Computed values

When monoclinic InGa4P5 [Cm] is calculated with LDA (remark: doubtful: it includes the strain energy of another functional's geometry), the ΔE_f is -0.34 eV per atom.

We ran r2SCAN on rhombohedral BiAlO3 [R3m] and found that its mean atomic volume is 11.2 A^3/atom.